Computed values

crystal & system & method & remark & result \\
\hline
amorphous In-Ga-O with In:Ga = 1:1 & Ga atom (with a share of the trapped electrons; neighbours O at 1.86, 1.90 and 1.99 Å; nearest metal In at 2.55 Å; 1.61 Å from the defect) at an O vacancy (charge 0; the missing O was bonded to 1 In and 2 Ga; nearest metals Ga at 1.6 Å, In at 2.2 Å, Ga at 3.1 Å, Ga at 3.7 Å and In at 3.8 Å) & LAK ΔSCF on r²SCAN geometries & not checked against measurements; a learned potential made the glass & ΔE$_B$(Ga 2p) with respect to the pristine-film Ga average -0.42 eV \\
SiO2 on the polar faces of GaN & Ga atom (bonded to 1 H at 1.78 Å and 4 N at 1.98 to 2.02 Å; bonded to the added H; 4.0 Å into the GaN from the interface at the N face (000-1) of GaN) at interstitial H (charge -1; 4.6 Å into the GaN from the interface at the N face (000-1) of GaN) in a stack & HSE06 ΔSCF & atoms' shifts narrowly missed their lab check; one small model of the interface & Ga 2p binding energy shift with respect to the same atom without the defect -0.74 eV \\
amorphous InGaZnO4 & Ga atom (neighbours O at 1.82, 1.86 and 1.87 Å; H at 1.60 Å; nearest metal Ga at 3.14 Å; 1.6 Å from the defect) at an O vacancy holding two H (charge 0; as two H on metals; the missing O was bonded to 1 In, 1 Ga and 1 Zn; nearest metals Ga at 1.8 Å, Zn at 2.2 Å, In at 2.3 Å, Zn at 2.8 Å and Ga at 3.6 Å) & LAK ΔSCF on r²SCAN geometries & not checked against measurements; a learned potential made the glass; includes a lasting rearrangement of the glass & ΔE$_B$(Ga 2p) with respect to the pristine-film Ga average 0.28 eV \\
amorphous In-Ga oxide (In:Ga = 3:1) & Ga atom (neighbours O at 1.79, 1.84, 1.85 and 1.91 Å; nearest metal In at 2.98 Å), defect-free, quenched sample 2 & LAK ΔSCF on r²SCAN geometries & not checked against measurements; a learned potential made the glass & ΔE$_B$(Ga 2p) with respect to the pristine-film Ga average -0.19 eV \\
amorphous In-Ga-Zn oxide (In:Ga:Zn = 3:2:1) & Ga atom (neighbours O at 1.83, 1.84, 1.86 and 1.88 Å; nearest metal Zn at 2.88 Å), defect-free, quenched sample 1 & r²SCAN ΔSCF & not checked against measurements; a learned potential made the glass & ΔE$_B$(Ga 2p) with respect to the pristine-film Ga average 0.05 eV \\
amorphous In-Ga-O with In:Ga = 1:5 & Ga atom (neighbours O at 1.88, 1.93, 2.00 and 2.16 Å; H at 1.55 Å; nearest metal Ga at 2.83 Å; 1.55 Å from the defect) at an O vacancy holding two H (charge +2; as one H on metal and a hydroxyl; the missing O was bonded to 3 Ga; nearest metals Ga at 2.0 Å, Ga at 2.2 Å, Ga at 2.6 Å, Ga at 3.2 Å and Ga at 3.4 Å) & LAK ΔSCF on r²SCAN geometries & not checked against measurements; a learned potential made the glass; without the cell's charged background, about 0.2 eV higher per unit of positive charge & ΔE$_B$(Ga 2p) with respect to the pristine-film Ga average -0.09 eV \\
amorphous In-Ga-Zn oxide (In:Ga:Zn = 3:1:1) & Ga atom (with a share of the trapped electrons; neighbours O at 1.86, 1.89 and 1.94 Å; nearest metal In at 2.71 Å; 1.7 Å from the defect) at an O vacancy (charge 0; the missing O was bonded to 3 In and 1 Ga; nearest metals In at 1.7 Å, Ga at 1.7 Å, In at 2.6 Å, In at 2.8 Å and In at 3.5 Å) & LAK ΔSCF on r²SCAN geometries & not checked against measurements; a learned potential made the glass & ΔE$_B$(Ga 2p) with respect to the pristine-film Ga average -0.52 eV \\
glassy Ga$_2$O$_3$ & Ga atom (with a share of the trapped electrons; neighbours O at 1.86, 1.94, 1.94 and 2.12 Å; nearest metal Ga at 2.54 Å; 1.7 Å from the defect) at an O vacancy (charge 0; the missing O was bonded to 3 Ga; nearest metals Ga at 1.5 Å, Ga at 1.7 Å, Ga at 2.0 Å, Ga at 2.8 Å and Ga at 3.1 Å) & LAK ΔSCF on r²SCAN geometries & not checked against measurements; a learned potential made the glass & ΔE$_B$(Ga 2p) with respect to the pristine-film Ga average -0.12 eV \\
Si$_3$N$_4$/GaN structure with polar interfaces & Ga atom (bonded to 4 N at 1.94 to 1.95 Å; 5.9 Å into the GaN from the interface at the Ga face (0001) of GaN) in a stack & PBEsol ΔSCF on HSE06 geometries & atoms' shifts narrowly missed their lab check; one small model of the interface & Ga 2p core-level shift with respect to the mean binding energy in the GaN interior -0.01 eV; initial-state shift ΔE$_B$ of the Ga 2p level relative to its mean in the interior of the GaN -0.01 eV; Ga 2p binding-energy shift due to final-state effects (reference: average line inside the GaN) 0.00 eV \\
amorphous Ga-Zn-O with Ga:Zn = 5:1 & Ga atom (with a share of the trapped electrons; neighbours O at 1.88, 1.92 and 1.94 Å; nearest metal Ga at 2.41 Å; 3.23 Å from the defect) at interstitial H (charge -1; as a hydroxyl; nearest metals Ga at 2.3 Å, Ga at 2.4 Å, Ga at 2.4 Å, Ga at 2.9 Å and Ga at 3.0 Å) & LAK ΔSCF on r²SCAN geometries & not checked against measurements; a learned potential made the glass; metals trap two of the electrons, and in HSE06 such forms are almost never as stable as charge +1; without the cell's charged background, about 0.2 eV higher per unit of positive charge & ΔE$_B$(Ga 2p) with respect to the pristine-film Ga average -0.61 eV \\
SiO$_2$/Al$_{0.25}$Ga$_{0.75}$N structure with polar interfaces & Ga atom (bonded to 4 N at 1.92 to 1.95 Å; 1.4 Å into the Al0.25Ga0.75N from the interface at the N face (000-1) of Al0.25Ga0.75N) in a stack & HSE06 ΔSCF & atoms' shifts narrowly missed their lab check; one small model of the interface & Ga 2p core-level shift with respect to the mean binding energy in the Al$_{0.25}$Ga$_{0.75}$N interior 0.32 eV \\
amorphous In-Ga-Zn oxide (In:Ga:Zn = 2:1:1) & Ga atom (neighbours O at 1.81, 1.82 and 1.91 Å; H at 1.57 Å; nearest metal Ga at 2.85 Å; 1.57 Å from the defect) at an O vacancy holding two H (charge 0; as two H on metals; the missing O was bonded to 1 In, 1 Ga and 2 Zn; nearest metals In at 1.9 Å, Ga at 2.0 Å, Zn at 2.1 Å, Zn at 2.2 Å and Zn at 3.6 Å) & HSE06 ΔSCF on r²SCAN geometries & not checked against measurements; a learned potential made the glass & ΔE$_B$(Ga 2p) with respect to the pristine-film Ga average -0.02 eV \\